Computed values

compound & case & functional & remark & core-level Hf 4f7/2 binding energy (from the vacuum level of the adsorbate-free surface, calibrated to one measured line) [eV] \\
\hline
bare monoclinic HfO2(001) & surface Hf atom (bonded to 6 O, and to F of the adsorbate; 1.1 Å below the adsorbate-free surface's top heavy atom; Hf-O 1.92 to 2.62 Å, Hf-adsorbate F 2.31 Å) beside reacted hexafluorobutadiene (split into C4F4 (on Hf and O) and 2 × F (on Hf)), coverage 0.95 per nm² & r²SCAN ΔSCF on r²SCAN+rVV10 geometries & its lab check passed, but had no case like this; the surface is metastable, as it has a lower form; its calibration, in a metal, may not carry over; other products may be lower; less sure for a transition metal in a compound & 22.31 \\